Calculated properties

compound  space group  case  theory  remark  result
HfZr2CN2  C2/m  +1% biaxial strain in the (001) plane  DFT-r2SCAN  -  density of states within about 0.4 eV of the Fermi level 0.266 states/eV per atom
CsRe2O6  Fd-3m  -  DFT-PBEsol  -  density of states within about 0.4 eV of the Fermi level 0.611 states/eV per atom; spin polarisation near the Fermi level 2.04 %; largest spin moment on one atom 0.738 μB
lithium copper silicide LiCu3Si2  P-3m1  -  AM05  -  density of states within about 0.4 eV of the Fermi level 0.342 states/eV per atom
SiC  Pmm2  +4.5% biaxial strain in the (100) plane  DFT-PBEsol  -  density of states within about 0.4 eV of the Fermi level 0.189 states/eV per atom; energy relative to the unstrained cell 49.96 meV/atom; mean in-plane stress, positive in tension 13.75 GPa
InAu3O2  Pmma  -  rev-vdW-DF2  -  density of states within about 0.4 eV of the Fermi level 0.195 states/eV per atom
Zr4CN3  Pmmm  at 3 GPa  DFT-PBE  -  density of states within about 0.4 eV of the Fermi level 0.289 states/eV per atom
intermetallic SrLiSn  P63/mmc  (0001)-plane biaxial strain: +0.5%  TPSS  doubtful  density of states within about 0.4 eV of the Fermi level 0.231 states/eV per atom
intermetallic V3PdZn8  P4/mmm  -  DFT (LDA)  not the ground state  density of states within about 0.4 eV of the Fermi level 0.710 states/eV per atom; spin polarisation near the Fermi level 7.86 %; largest spin moment on one atom 1.104 μB